With PET-OMat-S (machine-learned potential), we obtain for Al1 Co3 Mn2 (Cmmm) (-0.5% axial strain in the [001] direction) an energy relative to the unstrained cell of 0.139 meV/atom and a uniaxial stress, positive in tension of -0.791 GPa.
Calculations on Al2 Ir1 Mg4 Pt1 (P-6m2) (biaxially strained by -2% in the (0001) plane) with GGA-PBEsol yield an energy relative to the unstrained cell of 11.21 meV/atom and a mean in-plane stress, positive in tension of -5.426 GPa.